r2SCAN meta-GGA run on V3B4 (Immm), (112) facet finished: work function φ = 4.72 eV
r2SCAN meta-GGA run on Cr3Mn3Ni16Si7 (R3m), (0001) surface finished: specific surface energy = 2.06 J/m2
r2SCAN meta-GGA run on Ti5Fe3 (P4/mmm) (remark: the magnetic order is undecided) finished: net magnetic moment μ = 0.05 μ_B/atom
r2SCAN meta-GGA run on silicon nitride imide (Cmc21), (110) facet finished: valence band maximum below the vacuum level = 6.68 eV